Calculations on ZrV(BO₃)₂ (R3̄, No. 148) with DFT-r2SCAN yield an average volume per atom of 10.1 Å3/atom.